Simulation summary

Ti4Sn2N (Pbam) by DFT-r2SCAN -> ρλ figure of merit along the worst transport axis 30.1 ×10⁻¹⁶ Ω m²
Sc4CuGa (Cm) by DFT-r2SCAN -> ρλ figure of merit along the worst transport axis 88.3 ×10⁻¹⁶ Ω m², current spin polarisation P -5 %
ordered Hf0.5Zr0.5ZnGa (P-3m1) by DFT-r2SCAN -> ρλ figure of merit along the worst transport axis 25.4 ×10⁻¹⁶ Ω m²
PdPtZn2 (P4/mmm) by DFT-r2SCAN -> ρλ figure of merit along the worst transport axis 17.0 ×10⁻¹⁶ Ω m²
Mg5PdAg6 (Immm) by DFT-r2SCAN -> ρλ figure of merit along the worst transport axis 13.3 ×10⁻¹⁶ Ω m²
Y2NiPtSi4 (Amm2) by DFT-r2SCAN -> ρλ figure of merit along the worst transport axis 24.2 ×10⁻¹⁶ Ω m²
Y3Ni3Si (C2/m) by DFT-r2SCAN -> ρλ figure of merit along the worst transport axis 35.4 ×10⁻¹⁶ Ω m²
Lu2Co2Al (Immm) by DFT-r2SCAN -> ρλ figure of merit along the worst transport axis 25.5 ×10⁻¹⁶ Ω m²
CaMg6Al (Amm2) by DFT-r2SCAN -> ρλ figure of merit along the worst transport axis 17.6 ×10⁻¹⁶ Ω m²
B19 WIr by DFT-r2SCAN -> ρλ figure of merit along the worst transport axis 9.12 ×10⁻¹⁶ Ω m²
Eu2RhAl4Ge2 (I4/mmm) by DFT-r2SCAN -> ρλ figure of merit along the worst transport axis 175 ×10⁻¹⁶ Ω m²
ScCo2GaC (Cmcm) by DFT-r2SCAN -> ρλ figure of merit along the worst transport axis 17.5 ×10⁻¹⁶ Ω m²
Hf2Ni6Al (P-3m1) by DFT-r2SCAN -> ρλ figure of merit along the worst transport axis 18.3 ×10⁻¹⁶ Ω m²
Ti2Rh9Sn (P4/mmm) by DFT-r2SCAN -> ρλ figure of merit along the worst transport axis 16.2 ×10⁻¹⁶ Ω m²
BaAg6Sn6 (Immm) by DFT-r2SCAN -> ρλ figure of merit along the worst transport axis 21.2 ×10⁻¹⁶ Ω m²
TaNb6W5 (Immm) by DFT-r2SCAN -> ρλ figure of merit along the worst transport axis 7.81 ×10⁻¹⁶ Ω m²
Ag12ZnAl3 (P4/mmm) by DFT-r2SCAN -> ρλ figure of merit along the worst transport axis 11.1 ×10⁻¹⁶ Ω m²
CaRh6Ge3Si (P-6m2) by DFT-r2SCAN -> ρλ figure of merit along the worst transport axis 20.5 ×10⁻¹⁶ Ω m²
Mg3HfCo8 (R3m) by DFT-r2SCAN -> ρλ figure of merit along the worst transport axis 15.2 ×10⁻¹⁶ Ω m², current spin polarisation P 47 %
Chevrel phase HoMo6S8 by DFT-r2SCAN -> ρλ figure of merit along the worst transport axis 99.3 ×10⁻¹⁶ Ω m²
ScV6Sn4 (R-3m) by DFT-r2SCAN -> ρλ figure of merit along the worst transport axis 45.2 ×10⁻¹⁶ Ω m²
Ca2Cu3AgP4 (P-4m2) by DFT-r2SCAN -> ρλ figure of merit along the worst transport axis 55.8 ×10⁻¹⁶ Ω m²
AcNiZn (P-6m2) by DFT-r2SCAN -> ρλ figure of merit along the worst transport axis 17.2 ×10⁻¹⁶ Ω m²
VW2Ir9 (P4/mmm) by DFT-r2SCAN -> ρλ figure of merit along the worst transport axis 12.6 ×10⁻¹⁶ Ω m², current spin polarisation P -2 %
Sc3Zn (Immm) by DFT-r2SCAN -> ρλ figure of merit along the worst transport axis 29.5 ×10⁻¹⁶ Ω m²
Sc10Si3Sb3 (P-62m) by DFT-r2SCAN -> ρλ figure of merit along the worst transport axis 25.7 ×10⁻¹⁶ Ω m²
Sc4V2Zn3C3 (C2/c) by DFT-r2SCAN -> ρλ figure of merit along the worst transport axis 39.9 ×10⁻¹⁶ Ω m²
ZrPt9Al2 (P4/mmm) by DFT-r2SCAN -> ρλ figure of merit along the worst transport axis 18.9 ×10⁻¹⁶ Ω m²
MnNi4Pt5 (Pmmm) by DFT-r2SCAN -> ρλ figure of merit along the worst transport axis 13.0 ×10⁻¹⁶ Ω m², current spin polarisation P 32 %
Mg5In6 (P-1) by DFT-r2SCAN -> ρλ figure of merit along the worst transport axis 12.2 ×10⁻¹⁶ Ω m²
MgZrRh4Zn2 (P4/mmm) by DFT-r2SCAN -> ρλ figure of merit along the worst transport axis 13.9 ×10⁻¹⁶ Ω m²
Mg2ZrPd8 (C2/m) by DFT-r2SCAN -> ρλ figure of merit along the worst transport axis 21.5 ×10⁻¹⁶ Ω m²